[HSE06] perovskite CaSnO3: enthalpy of formation = -2.3 eV atom⁻¹
[r²SCAN with the gap of HSE06, with independent particles] cubic BaSnO3 (Pm-3m): n_max at 450 nm = 2.13
[r2SCAN] ThOs4B4 (P42/n): V/N = 13 Å^3/atom
[r2SCAN] VFeCo4Ga2 (R-3m): density = 8.58 g/cm3, energy relative to the most stable decomposition products = 7 meV per atom, crystal binding energy relative to isolated atoms = 4.52 eV atom⁻¹, DOS at EF = 0.25 per eV per atom